Calculated properties

- IrAl3 (P-6m2): PET-OMAD-S (machine-learned potential) enthalpy of formation -0.3 eV per atom